DFT results

| formula | symmetry | functional | formation energy [eV/atom] | experiment |
|---|---|---|---|---|
| α-Al2O3 | R-3c | DFT (PBEsol) | -3.15 | formation enthalpy = -1675.7 kJ/mol, or -3.4735 eV/atom (α) |